[PET-OMAD-S (machine-learned potential)] silver(I) sulfide in P212121, orthorhombic, (001) surface, thickness t = 3.5 Å: γ_surf = 0.40 J m-2
[PBEsol] hexagonal lanthanum(III) oxide: Voigt–Reuss–Hill shear modulus = 43.67 GPa, aggregate Young's modulus Y (VRH) = 117.2 GPa, elastic stiffness constant C11 = 215.9 GPa, elastic stiffness constant C12 = 130.7 GPa, elastic stiffness constant C13 = 86.39 GPa, elastic stiffness constant C33 = 133.3 GPa
[r2SCAN] Ti2TaMo3 in P3m1, trigonal, (11-20) surface, thickness t = 4.5 Å: γ_surf = 2.60 J m-2
[BEEF-vdW] VRh in P4/mmm, tetragonal, (110) surface, thickness t = 3.8 Å: near-Fermi-level density of states (DOS, window half-width ≈ 0.2 eV) = 1.448 states/eV per atom
[TM] Sc3IrRh2Sn3 in P-62m, (10-10) surface, 6.4 Å film: near-Fermi-level density of states (DOS, window half-width ≈ 0.2 eV) = 0.795 states/eV per atom
[rSCAN] Mg2GePbP4 in I-4, tetragonal: cell volume per atom = 24.2 A^3/atom
[r²SCAN-L] NbIr7 in Fm-3m, Ag substituting for Ir (next to 12 Ir), 1 in 28: near-Fermi-level density of states (DOS, window half-width ≈ 0.4 eV) = 0.752 states/eV per atom
[PET-OMat-S (machine-learned potential)] In2Al5Sb7 in Imm2, neutral Al-on-In antisite, 28-atom cell, from the pure elements: energy of formation = -0.09 eV
[r²SCAN+D3(BJ)-ATM] LuSeO3F in P21/m, monoclinic, hydrogen atom occupying an oxygen lattice site (H(O)) (3-fold site), site fraction 1/12: net magnetic moment of the simulation cell (spin only) = 1 μB
[r2SCAN] La8PtPd5 in I-4, Li substituting for Pd (site 1 of 2), 1 in 10: substitutional energy = 2.28 eV
[rMS-RPBEl] lead(IV) sulfide, (010) surface slab, ca. 10 Å thick, outermost lead exchanged for tin: ionisation energy = 4.29 eV
[r²SCAN+D3(BJ)] Y4Zn3Al in R-3m, rhombohedral, (10-10) surface, thickness t = 4.3 Å: work function = 3.21 eV
[r2SCAN] SrGa2Te4 in Cccm, orthorhombic, neutral vacancy on the strontium sublattice (V(Sr)), 28-atom supercell: average nearest-neighbor outward relaxation at the defect site = 0.000 Å, maximum host-atom displacement = 0.057 Å
[PET-OMAD-S (machine-learned potential)] Ag2HgBr2I2 in C2, monoclinic, copper atom occupying a silver lattice site (Cu(Ag)) (site 1 of 2), site fraction 1/10: substitutional energy = 0.10 eV
[LDA] Fr2TaOCl5 in I4mm, tetragonal, tellurium atom occupying a chlorine lattice site (Te(Cl)) (site 2 of 2), site fraction 1/20: net magnetic moment of the simulation cell (spin only) = 1.002 μB, largest single-site spin moment (m_max) = 0.416 μB
[PBEsol] Pt3CuAl6 in P3m1, (11-20) surface, 6.3 Å film: γ_surf = 1.52 J m-2
[PBEsol] Hf3Si in I4/mmm, tetragonal, (100) surface, thickness t = 6.2 Å: near-Fermi-level density of states (DOS, window half-width ≈ 0.2 eV) = 1.224 states/eV per atom
[HSE03] 2H-elemental silver, substitutional lithium atom (Li(Ag)), site fraction 1/36: near-Fermi-level density of states (DOS, window half-width ≈ 0.4 eV) = 0.247 states/eV per atom
[HSEsol] ZrSnTe4 in Imma, orthorhombic: calculated E_gap = 0.00 eV
[HSE06] Hf2CN in R3m, rhombohedral, silicon atom occupying a carbon lattice site (Si(C)), site fraction 1/7: substitutional energy = 2.09 eV
[PBEsol] MoCu in P4/mmm, tetragonal, vanadium atom occupying a molybdenum lattice site, site fraction 1/16: near-Fermi-level density of states (DOS, window half-width ≈ 0.4 eV) = 0.693 states/eV per atom
[HSE06] LiInP2O7 in P21: calculated largest energy gap near the Fermi level = 6.208 eV, calculated energy gap between occupied and unoccupied states = 6.208 eV
[r2SCAN] CuFeBr3I in P1, triclinic, selenium atom occupying a bromine lattice site (Se(Br)) (site 2 of 3), site fraction 1/12 (remark: doubtful): substitutional energy = 1.53 eV
[LDA] NiAl2 in C2/m, monoclinic, (100) surface, thickness t = 19.2 Å (remark: doubtful): near-Fermi-level density of states (DOS, window half-width ≈ 0.2 eV) = 0.481 states/eV per atom
[r²SCAN+rVV10] LaRhNiSnAs in P4/nmm, (100) surface, 4.3 Å film: work function = 4.00 eV
[HSE06] Hf2TiInN in P4/mmm, tetragonal, molybdenum atom occupying a titanium lattice site (Mo(Ti)), site fraction 1/6: calculated energy gap between occupied and unoccupied states = 0.000 eV
[PBEsol] rock-salt scandium monosulfide, tantalum atom occupying a scandium lattice site (Ta(Sc)), site fraction 1/16: substitutional energy = 3.36 eV
[PBEsol] Ca2WO5 in C2, monoclinic: incompressibility = 87 GPa
[HSE06] Pb2PdCl6 in P21/c, monoclinic, (001) surface, thickness t = 12.1 Å: CBM depth below vacuum = 4.30 eV
[LDA] LaCoC2 in Amm2, orthorhombic (remark: doubtful: it includes the strain energy of another functional's geometry): enthalpy of formation = -0.31 eV atom⁻¹
[r2SCAN] RhPdO2 in R-3m: near-Fermi-level density of states (DOS, window half-width ≈ 0.2 eV) = 0.145 states/eV per atom, Fermi velocity averaged over the Fermi surface = 5.758 10⁵ m/s
[SOGGA] Y5RhAu4 in P4/mmm (remark: doubtful: it includes the strain energy of another functional's geometry): enthalpy of formation = -0.80 eV atom⁻¹